When tetragonal Fe2Pd9Sb (space group P4/mmm) is calculated with r2SCAN meta-GGA, the electric field gradient (EFG) V_zz at iron nuclei is -0.07 ×10²¹ V/m², the EFG asymmetry parameter η at the Fe site is 0.00, the electric field gradient (EFG) V_zz at antimony nuclei is 1.69 ×10²¹ V/m², the EFG asymmetry parameter η at the Sb site is 0.00, the modulus of the antimony nuclear quadrupole coupling e²Qq/h is 22.2 MHz and the highest NQR transition frequency for Sb is 6.66 MHz.
When monoclinic C16H18O8Zn (space group C2) is calculated with r2SCAN+rVV10, the average partial charge on zinc by Bader partitioning is 1.41 e, the average partial charge on hydrogen by Bader partitioning is 0.20 e, the average partial charge on carbon by Bader partitioning is 0.31 e and the average partial charge on oxygen by Bader partitioning is -1.24 e.
We ran r2SCAN meta-GGA on hexagonal ScRh3 (space group P63/mmc) and found that its electric field gradient (EFG) V_zz at scandium nuclei is -0.25 ×10²¹ V/m², its EFG asymmetry parameter η at the Sc site is 0.00, its modulus of the scandium nuclear quadrupole coupling e²Qq/h is 1.35 MHz, its highest NQR transition frequency for Sc is 0.288 MHz, its electric field gradient (EFG) V_zz at rhodium nuclei is -2.82 ×10²¹ V/m² and its EFG asymmetry parameter η at the Rh site is 0.11.
When triclinic Mn2(PO4)(P2O7) (space group P-1) is calculated with r2SCAN+U, the elastic constant C45 is -11.3 GPa, the elastic constant C46 is 0.0 GPa and the elastic constant C56 is -0.1 GPa.
We ran r2SCAN meta-GGA on tetragonal Ca3SnS4 (space group P4/mmm) and found that its elastic constant C11 is 112 GPa, its elastic constant C12 is 48.2 GPa, its elastic constant C13 is 22.5 GPa, its elastic constant C33 is 134 GPa, its elastic constant C44 is 26.8 GPa and its elastic constant C66 is 57.6 GPa.
When K2LiFeCl6 (space group Fm-3m) is calculated with r2SCAN+U shifted to the HSE06 gap, the direct absorption edge (α = 10 μm⁻¹) is 3.40 eV, the direct absorption coefficient at 589 nm is 0.00 per μm and the theoretical maximum power conversion efficiency of a 0.5 μm thick solar cell from direct absorption is 3.5 %.
When Na2SrCl4 (space group Cmcm) is calculated with r2SCAN+rVV10 shifted to the HSE06 gap, the refractive index at 589 nm for light polarized along a is 1.69, the refractive index along the b axis at 589 nm is 1.67 and the refractive index along the c axis at 589 nm is 1.66.
When orthorhombic TiVMn (space group Imma) is calculated with r2SCAN meta-GGA, the net magnetic moment μ is 0.09 μB/atom.
We ran r2SCAN+rVV10 on orthorhombic Ba3Pt2Sb3 (space group Cmcm) and found that its DOS(E_F) is 0.24 per eV per atom.
We ran r2SCAN+rVV10 on cubic Cs2AgYbCl6 (space group Fm-3m) and found that its m*_DOS (electrons) is 5.6 m₀, its CB effective density of states at room temperature is 3.3e+20 cm⁻³, its energy separation to the next conduction band of the same spin is 4.21 eV, its hole effective mass is 1.1 m₀, its m_h* (DOS) is 5.7 m₀ and its N_v at room temperature is 3.4e+20 cm⁻³.
When rhombohedral La6Zn7 (space group R-3m) is calculated with r2SCAN meta-GGA, the La 5d projected DOS at the Fermi level (states/eV per La atom) is 1.26, the La 4f projected DOS at the Fermi level (states/eV per La atom) is 0.15 and the Zn 3d projected DOS at the Fermi level (states/eV per Zn atom) is 0.010.
When Mg14NbZn (space group P-6m2) is calculated with r2SCAN meta-GGA, the mean atoms-in-molecules (AIM) basin volume for Mg is 15.4 Å3, the mean atoms-in-molecules (AIM) basin volume for Nb is 81.2 Å3 and the mean atoms-in-molecules (AIM) basin volume for Zn is 41.4 Å3.